## NaAgN2O4 (space group Fdd2), (010) surface, 8.3 Å film
r²SCAN results
ionization potential (IP): 6.37 eV

## ScNaGe2O6(0 0 1) slab (space group C2/c, No. 15), 10.7 Å thin film
HISS results
ionization potential (IP): 7.56 eV

## ZnCd2S3(10-10) slab (space group P63mc, No. 186), 3.5 Å thin film
r²SCAN results
ionization potential (IP): 5.90 eV

## Al2Ga2InP5(0 1 0) slab (space group Cm, No. 8), 3.9 Å thin film
GGA-PBEsol results
ionization potential (IP): 5.74 eV